[DD-PBE0 on HSE06 geometries] α-Al2O3 [R-3c], Cl–H defect pair (Cl(O)–H(i)), charge +1, spin 1/2, about C1 symmetry, nucleus: Al with 5 O at 1.78 to 2.04 Å, 1 H at 1.83 Å and 1 Cl at 2.26 Å, 1.83 Å from the atom with the most spin (remark: this charge is never the stable one; the isotropic part lacks core polarization): isotropic ²⁷Al hyperfine coupling a = -26.9 MHz, axial ²⁷Al hyperfine coupling b (A∥ = a + 2b) = 5.65 MHz